Computed values

At the SCAN level, TaNb3Mo3Al in R3 shows a DOS within ~0.2 eV of EF of 0.614 states/eV per atom.

At the r2SCAN meta-GGA level, Zr2VMo2 in R-3m (on the lattice of Ti2VMo2) shows a DOS within ~0.2 eV of EF of 0.943 states/eV per atom.

According to DFT (PBEsol), Ti2Rh in I4/mmm has a DOS within ~0.2 eV of EF of 0.468 states/eV per atom, a mean Fermi velocity ⟨vF⟩ of 4.161 10⁵ m/s, a direction-averaged Drude plasma frequency of 4.039 eV, an intraband plasma frequency ωp (E ∥ ab) of 4.344 eV, a c-axis Drude plasma frequency of 3.348 eV and a ρ0λ averaged over transport directions of 14.32 10⁻¹⁶ Ω m².

According to r²SCAN+SOC, Sc2AgC in R-3m has a DOS within ~0.2 eV of EF of 0.845 states/eV per atom and a mean Fermi velocity ⟨vF⟩ of 2.975 10⁵ m/s.

According to HSE12s, RuRhAu2 in I-4m2 has a DOS within ~0.2 eV of EF of 0.681 states/eV per atom and a mean Fermi velocity ⟨vF⟩ of 3.561 10⁵ m/s.

At the DFT (PBEsol) level, Ti6ZnSn in Pm-3 shows a DOS within ~0.2 eV of EF of 1.193 states/eV per atom, a Hill shear modulus of 64.07 GPa, a Hill-averaged Young's modulus of 163.5 GPa, an elastic constant C11 of 220.7 GPa, an elastic constant C12 of 72.29 GPa and an elastic constant C44 of 58.10 GPa.

According to AM05, In2Al2PSb3 in R3m (-2% biaxial strain in the (0001) plane) has a DOS within ~0.2 eV of EF of 0.050 states/eV per atom, an elastic strain energy of 7.761 meV/atom and a mean in-plane stress σ∥ (positive = tensile) of -2.211 GPa.

At the HSE06 hybrid DFT level, W3Cu in Immm shows a DOS within ~0.2 eV of EF of 0.546 states/eV per atom and a mean Fermi velocity ⟨vF⟩ of 4.591 10⁵ m/s.

At the DFT (PBEsol) level, Zr2Ir3Al2 in R-3m shows a DOS within ~0.2 eV of EF of 0.263 states/eV per atom, a Hill shear modulus of 52.53 GPa, a Hill-averaged Young's modulus of 143.9 GPa, an elastic constant C11 of 284.0 GPa, an elastic constant C12 of 151.4 GPa and an elastic constant C13 of 129.7 GPa.

According to r²SCAN+SOC, Cd2InN in R-3m has a DOS within ~0.2 eV of EF of 0.351 states/eV per atom and a mean Fermi velocity ⟨vF⟩ of 5.332 10⁵ m/s.

At the WC level, In2CO in I-42d shows a DOS within ~0.2 eV of EF of 0.126 states/eV per atom.

According to DFT-LDA, PdAu2InSb in P3m1 (on the lattice of PdNi2InSb) has a DOS within ~0.2 eV of EF of 0.245 states/eV per atom.

At the r²SCAN+SOC level, W4Pt in R-3m (on the lattice of V4Pt) shows a DOS within ~0.2 eV of EF of 0.714 states/eV per atom.

At the DFT (PBEsol) level, YZrAs2 in R-3m (on the lattice of YZrP2) shows a DOS within ~0.2 eV of EF of 0.387 states/eV per atom and a mean Fermi velocity ⟨vF⟩ of 6.246 10⁵ m/s.

At the r2SCAN meta-GGA level, Rb2NaMgF6 in Fm-3m (remark: doubtful: the average over energy may be far from the value at the Fermi level itself, and can even change the other way) shows a DOS within ~0.2 eV of EF of 1.606 states/eV per atom.

At the r²SCAN-L level, RuPt in P4/mmm shows a DOS within ~0.2 eV of EF of 1.502 states/eV per atom and a mean Fermi velocity ⟨vF⟩ of 4.497 10⁵ m/s.

According to HSE03, Ta2Co in I4/mcm has a DOS within ~0.2 eV of EF of 0.718 states/eV per atom.

At the WC level, MnRhPtAl in F-43m (on the lattice of MnCoPtAl) shows a DOS within ~0.2 eV of EF of 0.480 states/eV per atom, a mean Fermi velocity ⟨vF⟩ of 4.442 10⁵ m/s, a spin polarisation of the electronic states near the Fermi level of -18.61 % and a largest atomic spin magnetic moment of 3.550 μB.

At the DFT (PBEsol) level, Sc3S4 in I4/mmm (+0.8% biaxial strain in the (100) plane) shows a DOS within ~0.2 eV of EF of 0.267 states/eV per atom, an elastic strain energy of 1.740 meV/atom and a mean in-plane stress σ∥ (positive = tensile) of 1.772 GPa.

At the HSEsol+SOC level, Ir6Al2B in Fm-3m shows a DOS within ~0.2 eV of EF of 0.389 states/eV per atom.

At the r2SCAN meta-GGA level, Dy2CuAu in Fm-3m shows a DOS within ~0.2 eV of EF of 4.228 states/eV per atom, a mean Fermi velocity ⟨vF⟩ of 0.868 10⁵ m/s, a spin polarisation of the electronic states near the Fermi level of -87.68 % and a largest atomic spin magnetic moment of 4.647 μB.

According to MS-PBEl, Nb2VSi2 in P4/mbm has a DOS within ~0.2 eV of EF of 0.666 states/eV per atom.

At the optB86b-vdW level, CrB-type niobium monoboride in Cmcm (+4.5% biaxial strain in the (010) plane, other dimensions held) shows a DOS within ~0.2 eV of EF of 0.247 states/eV per atom, a mean Fermi velocity ⟨vF⟩ of 5.218 10⁵ m/s, an elastic strain energy of 87.66 meV/atom and a mean in-plane stress σ∥ (positive = tensile) of 24.59 GPa.

According to DFT (PBEsol), YPdAl2 in Cmcm has a DOS within ~0.2 eV of EF of 0.493 states/eV per atom, a Hill shear modulus of 51.83 GPa, a Hill-averaged Young's modulus of 132.5 GPa, a Poisson's ratio (Voigt–Reuss–Hill average) of 0.278, a longitudinal sound velocity vl (polycrystalline) of 5.501 km s⁻¹ and a S-wave velocity of the polycrystalline material of 3.050 km s⁻¹.

According to DFT-LDA, Pt3Rh in Pm-3m has a DOS within ~0.2 eV of EF of 1.744 states/eV per atom and a mean Fermi velocity ⟨vF⟩ of 3.305 10⁵ m/s.

According to r2SCAN meta-GGA, MgLaNi2Bi2 in P-3m1 has a DOS within ~0.2 eV of EF of 0.576 states/eV per atom.

At the LAK level, SrPb2SnO in P4/mmm (remark: doubtful) shows a DOS within ~0.2 eV of EF of 0.214 states/eV per atom.

At the DFT (PBEsol) level, C15 TaV2 in Fd-3m (-1.6% biaxial strain in the (111) plane) shows a DOS within ~0.2 eV of EF of 1.352 states/eV per atom, an elastic strain energy of 3.779 meV/atom and a mean in-plane stress σ∥ (positive = tensile) of -3.504 GPa.

At the optB88-vdW level, ScTaTi2P2 in I4mm shows a DOS within ~0.2 eV of EF of 0.515 states/eV per atom.

At the HSE06 hybrid DFT level, Nb4RuAlN2 in P-6m2 shows a DOS within ~0.2 eV of EF of 0.403 states/eV per atom.

According to r2SCAN meta-GGA, Zr4C3N in P4/mmm has a DOS within ~0.2 eV of EF of 0.191 states/eV per atom.

At the optB86b-vdW level, SrPdZn4 in P-6m2 shows a DOS within ~0.2 eV of EF of 0.531 states/eV per atom.